DFT results

DFT (PBEsol) predicts that orthorhombic YPtGe<sub>2</sub> (space group Immm, no. 71) (relaxed using the r2SCAN functional, a the shortest axis and c the longest) has a ballistic conductance per unit area across the (001) plane of 0.297 ×10¹⁵ S/m², a ballistic conductance per unit area across the (100) plane of 0.354 ×10¹⁵ S/m², a ballistic conductance per unit area across the (010) plane of 0.215 ×10¹⁵ S/m², a ballistic conductance per unit area across the (110) plane of 0.336 ×10¹⁵ S/m², a ballistic conductance per unit area across the (101) plane of 0.356 ×10¹⁵ S/m² and a ballistic conductance per unit area across the (011) plane of 0.254 ×10¹⁵ S/m².
r2SCAN on HSE06 geometries gives the (B<sub>Al</sub>–Hf<sub>Al</sub>) defect complex in aluminum nitride (charge 0, spin 1/2, about C1 symmetry, nucleus: N with 4 Al at 1.89 to 1.92 Å, 3.54 Å from the atom with the most spin) (remark: in a test radical the isotropic part was over 25% off the all-electron value) an isotropic ¹⁴N hfcc of 23.2 MHz and an axial part b of the ¹⁴N hyperfine interaction (A∥ = a<sub>iso</sub> + 2b) of 1.33 MHz.
PBEsol on r2SCAN geometries gives vacancy-mediated Ca diffusion in hexagonal niobium mononitride (space group P-6m2, no. 187) (substitutional on the Nb site, paired with a Nb vacancy, chemical potentials limited by the elemental phases or spontaneous vacancy formation, competing compounds neglected) (remark: the same calculation in r2SCAN missed its lab check; a structure wasn't relaxed in its final electronic state; diffusion in real samples may be far faster) a diffusion activation energy at the equilibrium vacancy concentration under Nb-rich conditions of 6.12 eV and a diffusion activation energy at the equilibrium vacancy concentration under N-rich conditions of 3.46 eV.
rev-vdW-DF2 predicts that the elementary step Ni(CH<sub>2</sub>CHCH<sub>2</sub>)<sub>2</sub>* → Ni(CH<sub>2</sub>CHCH<sub>2</sub>)* + CH<sub>2</sub>CHCH<sub>2</sub>* on NiAl(110) (Al/Ni termination) precovered with 2.1 CH<sub>2</sub>CHCH<sub>2</sub> per nm² (0.94 nm² of surface per periodic cell) (remark: this method missed its lab check on clean surfaces' barriers) has an activation barrier relative to the adsorbed reactant of 0.36 eV, a transition-state energy referenced to the vapor-phase reactant of -0.43 eV and a change in transition-state energy from the clean surface, with both energies relative to the gas of 0.41 eV.
HSE06 on r2SCAN geometries predicts that a Zn atom (bonded to 4 O; 3.80 Å from the defect) at an O vacancy with one H 2.2 Å away (charge -1; as H on metal; the missing O was bonded to 1 In and 3 Zn; the metals nearest to the vacant site are Zn at 1.5 Å, In at 1.9 Å, Zn at 2.4 Å, Zn at 2.5 Å and Zn at 3.7 Å) in a-InGaZnO (In:Ga:Zn = 2:1:2) (remark: such values missed their lab check; a learned potential made the glass; metals trap two of the electrons, and in HSE06 such forms are almost never as stable as charge +1) has a ⁶⁷Zn NMR quadrupolar coupling parameter C_Q of -17.7 MHz.
r2SCAN+rVV10 predicts that the reaction Ge-Se + H2O → Ge-OH + H-Se of one molecule with one Ge-Se bond in amorphous GeSe (at one 2.37 Å bond picked as typical, with the attacked Ge bonded to 2 Se and 2 Ge, and the leaving Se to 2 Ge at an angle of 107° to the bond) (remark: a learned potential made the glass; the highest of 2 saddles) has a ZPE correction to the TS energy (relative to the gas-phase molecule and the empty glass) of 0.01 eV.
ωB97M-V/SMD//B3LYP-D4 gives the wet-etch step in which aqueous F⁻ with NH<sub>4</sub>⁺ cleaves the Si-Si bond of SiH<sub>2</sub>(OH)-SiH<sub>3</sub> (cluster model of Si) (1 M pre-complexed etchant, +3 explicit H2O, associative route, alternative to the lowest route found) (remark: this method missed its lab check) a ΔG‡ at 25 °C (maximum rise in G from the reactants or any prior minimum) of 59.8 kJ mol⁻¹.
ωB97M-V/SMD//B3LYP-D4 gives the aqueous cleavage of the Si-C bond of Si(OH)3-CH3 (a cluster model of a low-k organosilicate) by acid hydrolysis with H3O⁺ (1 further explicit water, etchant at 1 mol/L, dissociative path) (remark: this method missed its lab check; in ωB97M-V/SMD it lies below a neighboring minimum, so is no barrier from that side; with so few waters the separated reactants lie too high, so the etchant seems too reactive) a ΔG of TS2 vs. separated reactants (H transfer, 25 °C) of 131.1 kJ mol⁻¹.
r2SCAN+rVV10 gives GaN(0001), with three F for every four top Ga atoms, after adsorbing 7.6 HF per nm² (1.05 nm² cell) (remark: a rebuilt layer, which a real surface needn't reach; the polar slab has an unscreened field) an avg. Bader partial charge prior to modification, surface N binding 1 added H of -1.67 e, a mean net atomic charge (Bader) after modification, surface N with 1 added H neighbors of -1.48 e, an average backbond length to Ga before the modification for surface N bound to 1 of the added H (intact backbonds only) of 1.911 Å and a mean N–Ga back-bond length after modification, intact back bonds of surface N bonded to 1 added H of 1.949 Å.
r2SCAN with HSE06 band edges predicts that the point defect Pt<sub>La</sub> in cubic lanthanum(III) oxide (24d Wyckoff site with 6 oxygen neighbors, average site–O distance 2.45 Å) (remark: spin-orbit coupling matters here, and is left out; less sure for a partly filled d or f shell; r2SCAN misplaces the host's 4f levels; the host's gap may be too narrow) has a (+3/+2) thermodynamic transition level above the valence band edge of 0.81 eV, a (+3/+2) thermodynamic transition level below the conduction band edge of 4.11 eV, a (+2/+1) thermodynamic transition level above the valence band edge of 1.45 eV, a (+2/+1) thermodynamic transition level below the conduction band edge of 3.48 eV, a (-1/-3) thermodynamic transition level above the valence band edge of 2.92 eV and a (-1/-3) thermodynamic transition level below the conduction band edge of 2.00 eV.
r2SCAN with half a core hole gives the mean spectrum of 8 random O atoms in amorphous Ga-Zn-O with Ga:Zn = 1:1 (quenched structure 7, no defects, broadening of 1 eV, energy axis shifted so the ZnO peak matches experiment) (remark: not checked against measurements; a learned potential made the glass) an absorption cross-section at the only O K-edge peak of 1.12 Mb.
DD-PBE0 + transition-state theory with r2SCAN prefactors predicts that interstitial H in amorphous In-Sn oxide (In:Sn = 5:1) (155-atom sample no. 6) (remark: a learned potential made the glass; the activation energy is too high, to judge by measurements on In-Ga-Zn oxides) has an effective activation energy of defect diffusion, charge state +1, 100 to 400 °C of 1.19 eV and a base-10 logarithm of the diffusivity prefactor D<sub>0</sub> in cm²/s in the +1 charge state, 100–400 °C of -1.1.
r2SCAN meta-GGA gives Sr-doped antipolar Pbca HfO<sub>2</sub> (Sr on 6.25% of cation sites, compensating vacancies on 3.12% of O sites) with the dopants filling adjacent cation planes normal to the polar-phase c axis one after another (fully relaxed Hf<sub>30</sub>Sr<sub>2</sub>O<sub>62</sub> supercell) (remark: not checked against measurements) a shortest pseudocubic lattice parameter of 5.030 Å, an intermediate pseudocubic lattice parameter of 5.115 Å and a longest pseudocubic axis of 5.247 Å.
ωB97X-D3(BJ) predicts that the transition state for the gas-phase protolysis reaction BCl<sub>2</sub>CH<sub>3</sub> + HCl → BCl<sub>3</sub> + CH<sub>4</sub> (singlet reaction channel) has a H···C separation in the nascent bond of 1.40 Å and a BO_Mayer(H–C) of the forming bond of 0.31.
HSE06 hybrid DFT predicts that a vacant Si site near the boundary between Si<sub>2</sub>N<sub>2</sub>O and a Si(001) substrate (0.9 Å into the Si from interface 2, at a site bonded to 1 N + 1 O + 2 Si) (remark: one site in one model; this method missed its lab check) has an isotropic 29Si hyperfine parameter at the most spin-polarized atom in charge state +1 of -232.4 MHz.
RPBE gives diffusion of the pair of substitutional Cu and a vacancy on Co sites along the Σ11 (113)[1-10] symmetric tilt grain boundary in fluorite CoSi2 (remark: not checked against measurements; a path might leave an antisite behind; a lower path may exist) a migration energy barrier in the [1-10] direction of 3.94 eV, a migration energy barrier in the [33-2] direction of 3.94 eV, a lowest-direction migration energy relative to bulk of 1.46 eV and a migration barrier in the easiest direction minus the bulk's, plus the segregation energy of -0.13 eV.
PBE0-D3(BJ)/SMD//B3LYP-D4 gives the aqueous cleavage of the Si-O bond of SiF3-OSiH3 (a cluster model of SiO2) by water (2 further explicit waters, in pure water, associative path) (remark: this method missed its lab check) a Gibbs free energy of the fourth transition state (Si-O bond cleavage) relative to the separated reactants at 25 °C of 35.0 kJ mol⁻¹ and a relative free energy of the product complex (PC) at 25 °C, with the sum of the isolated reactants set to zero of 24.8 kJ mol⁻¹.
rev-vdW-DF2 predicts that Si2Cl6 adsorbed on Ni/Si-terminated NiSi(111) precovered with 2.6 PF3 per nm² (1.16 nm² cell) has a r<sub>max</sub>(Cl–Si), adsorbate-internal bonds of 2.06 Å and an adsorbate Si–Si bond length of 2.35 Å.
HSE06 hybrid DFT gives the point defect Pb<sub>Ga</sub> in monoclinic gallia (charge 0, spin 1/2, on the Ga site with 6 O at a mean 2.00 Å, about Cs symmetry, nucleus: Ga with 4 O at 1.81 to 1.85 Å, 3.44 Å from the atom with the most spin, mean of 2 alike) (remark: this charge is never the stable one; the isotropic part lacks core polarization) a ⁶⁹Ga principal hyperfine coupling constant (smallest in magnitude) of 26.0 MHz, an intermediate-magnitude principal value of the ⁶⁹Ga hyperfine tensor of 26.2 MHz and a ⁶⁹Ga principal hyperfine coupling constant (largest in magnitude) of 31.9 MHz.
HSE06 hybrid DFT gives nitrogen vacancy (V_N) in the vicinity of the Al<sub>2</sub>SiO<sub>5</sub>/GaN(0001) interface (GaN side of interface 2, the N-face (000-1) of GaN facing Al<sub>2</sub>SiO<sub>5</sub>, 0.8 Å in, 3 Ga and 1 Si neighbours) (remark: one site in one model; this method missed its lab check) an isotropic 69Ga hyperfine parameter at the most spin-polarized atom in charge state +2 of 398.0 MHz.
r2SCAN ΔSCF on r2SCAN+rVV10 geometries gives a surface Hf atom (bonded to 6 O, and to 2 F of the adsorbate; 0.8 Å below the adsorbate-free surface's top heavy atom) beside the adsorbed product of the step WF5* → WF4* + F* (earlier: WF6 dissociates at its bond to F) on HfO<sub>2</sub>(-111) (monoclinic, clean surface) (areal coverage of 0.76 per square nanometer) (remark: its lab check passed, but had no case like this; its calibration, in a metal, may not carry over; the product may have lower forms; less sure for a transition metal in a compound) a BE(Hf 4f7/2) relative to E<sub>vac</sub> of the surface prior to adsorption (single-line experimental calibration) of 22.05 eV.
ωB97X-D3(BJ) predicts that gaseous Ge(MeCp)2⁺ (doublet, rearranged, cation of: bis(methylcyclopentadienyl)germanium) has a q<sub>Hirshfeld</sub>(Ge) of 0.40 e and a Hirshfeld spin population ρ<sub>spin</sub>(Ge) of 0.02.
r2SCAN+rVV10 gives Pca2₁ HfO<sub>2</sub> with 6.25% La on cation sites, compensated by vacancies on 1.56% of O sites (on a (001) polar-phase template at 0% epitaxial strain, in its own energetically favored orientation, one Hf<sub>30</sub>La<sub>2</sub>O<sub>63</sub> quasirandom configuration) an effective number of nearest neighbors of La of 6.5, a mean interatomic distance from La to its bonded neighbors of 2.388 Å, an effective number of nearest neighbors of Hf of 6.6, a mean interatomic distance from Hf to its bonded neighbors of 2.130 Å, an effective number of nearest neighbors of O of 3.3 and a mean interatomic distance from O to its bonded neighbors of 2.134 Å.
optB88-vdW on rev-vdW-DF2 geometries predicts that an ordered monolayer of the carboxylic acid C19H38O2 (R-COOH → RCOO* + H*, R = octadecyl, H* on a surface anion) on bare α-Al2O3(0001) (remark: not checked against measurements; a small difference, which magnifies errors) has a grafting energy per additional molecule between grafting densities of 2.56 and 3.41 nm⁻² (negative = favourable) of -5.0 eV.
r2SCAN+rVV10 predicts that the reaction Si-H + HBr → Si-Br + H2 of one molecule with one Si-H bond in a-SiCN:H (21 at.% H, Si<sub>46</sub>N<sub>32</sub>C<sub>26</sub>H<sub>28</sub>) (for a single 1.49 Å bond picked because its product lies low, with 1 H, 2 N and 1 C on the attacked Si and 1 Si on the leaving H) (remark: this method missed its lab check on reaction energies; the glass is a bond-switching model; this glass's gap and easiest reactions may be those of defects) has a ΔE<sub>rxn</sub> (vs. free molecule + empty glass, by-product removed to the gas phase, negative = favourable) of -1.18 eV.
optB88-vdW//rev-vdW-DF2 gives SiH<sub>3</sub>Cl(a) → SiH<sub>2</sub>Cl(a) + H(a) on Si-terminated Mo<sub>3</sub>Si(110) predosed to a coverage of 17.0 O atoms/nm² (1.35 nm² of surface per periodic cell) (remark: the same calculation in rev-vdW-DF2 missed its lab check on clean surfaces' barriers; the layer has a lower arrangement that the search missed; the surface itself rearranges; counts from the reactant's rearranged layer; the top may be too high, as its layer is in a higher form than the reactant's; the search may have missed a lower arrangement of the layer; may include a further rebuilding of the surface; only an estimate, as no saddle converged) a transition-state energy referenced to the vapor-phase reactant of 3.90 eV.
rev-vdW-DF2 gives CO2 adsorbed on Mo(321) precovered with 9.0 CO per nm² (1.11 nm² cell) (remark: the layer rearranges into a higher form than its reference, and a lower one may exist; the layer has a lower arrangement that the search missed; the search may have missed a lower arrangement of the layer) a net atoms-in-molecules (AIM) charge of the adsorbate of -1.21 e, a ΔWF on adsorption of 0.15 eV and an upper end of the adsorbate's harmonic vibrational spectrum of 1277 cm^-1.
r2SCAN+rVV10 predicts that a shorted capacitor of wurtzite Al0.86B0.14N (0001) between N-ended WN(0001) electrodes (8 cation planes thick, ordered alloy with zigzag chains of the rarer cation, NiAs-type WN strained to fit the film, abrupt single-domain model) (remark: not checked against measurements; the electrode is strained by up to 5.5%; an electrode reconstructed) has an electric field across the film thickness (negative when opposing the polarisation) of 3.0 MV/cm.
ωB97X-D3(BJ) predicts that the transition state of the gas-phase silylation W((CH3)3CN)2(N(CH3)2)2 + SiH4 → W((CH3)3CN)2(N(CH3)2)(SiH3) + HN(CH3)2 (singlet reaction channel) has a H···N separation in the nascent bond of 1.19 Å and a BO_Mayer(H–N) of the forming bond of 0.51.
transition-state theory with Eckart tunneling on PBE0-D3(BJ)//ωB97X-D3(BJ) predicts that MoF<sub>6</sub> + PH<sub>3</sub> → Mo(PH<sub>2</sub>)F<sub>5</sub> + HF (gas-phase protonolysis) (remark: the same calculation in ωB97M-V missed its lab check on rates) has a log10 k at 100 °C (high-pressure limit, k in cm³ molecule⁻¹ s⁻¹) of -29.8, a log10 k at 200 °C (high-pressure limit, k in cm³ molecule⁻¹ s⁻¹) of -26.3, a log10 k at 300 °C (high-pressure limit, k in cm³ molecule⁻¹ s⁻¹) of -23.9 and a log10 k at 400 °C (high-pressure limit, k in cm³ molecule⁻¹ s⁻¹) of -22.2.
PBEsol + non-self-consistent spin-orbit coupling on rescaled r2SCAN geometries predicts that a free-standing [001] NW (diameter 0.63 nm) of tetragonal diplatinum silicide (space group I4/mmm, no. 139) (Pt<sub>8</sub>Si<sub>4</sub> per period, 12 atoms in total) has a density of states at the Fermi level of 0.604 states/(eV atom).
PBEsol on HSE06 geometries predicts that the (S<sub>O</sub>–Va<sub>Zn</sub>) defect complex in zinc(II) oxide (charge -1, spin 1/2, about Cs symmetry, nucleus: Zn with 3 O at 1.94 to 1.96 Å and 1 S at 2.31 Å, 2.31 Å from the atom with the most spin) (remark: this charge is never the stable one) has a ⁶⁷Zn quadrupolar coupling constant C<sub>Q</sub> of 11.7 MHz and a net unpaired spin inside the atomic Voronoi polyhedron of 0.021 electrons.